Computed values

When Fe9 O16 Ti3 [No. 2] is calculated with r2SCAN+U, the magnetic moment is 0.07 Bohr magnetons per atom. When DyP [Fm-3m] is calculated with r2SCAN, the shear modulus is 66.5 GPa and the Young's modulus E is 161 GPa. When Al9 Fe2 [No. 14] is calculated with r2SCAN, the compression modulus is 102 GPa. When the (010) surface of α'-Sr2SiO4 [Pnma] is calculated with r2SCAN, the surface energy per unit area is 0.93 J/m2. When C2 F1 La2 [No. 12] is calculated with r2SCAN+rVV10, the cell volume per atom is 17.2 Å³/atom. When As1 Mg1 P1 Si1 [No. 24] is calculated with HSE06, the computed E$_{g}$^dir is 1.89 eV. We ran r2SCAN+D4 on C8 F12 Pt1 S4 [No. 14] and found that its magnetic moment is 0.00 Bohr magnetons per atom. We ran r2SCAN on ThNi2H6 [P6/mmm] and found that its cell volume per atom is 8.0 Å³/atom.